Simulation summary

Compound & Symmetry & Case & Functional & Remark & Surface energy γ [J m-2] \\
\hline
intermetallic PdAuAgIn & #119 & (100) surface plane, 10.4 Å thick & HSE & doubtful: it includes the strain energy of another functional's geometry & 0.94 \\
Hf2GaC & R-3m & (11-20) surface, 4.9 Å film & rev-vdW-DF2 & doubtful: it includes the strain energy of another functional's geometry & 2.65 \\
intermetallic MgZrNi2Bi2 & #122 & (110) surface plane, 10.9 Å thick & r²SCAN & - & 1.24 \\
sodium bismuth niobium oxide (NaBi2NbO6) & #14 & (010) surface plane, 12.1 Å thick & GGA-PBEsol & - & 0.54 \\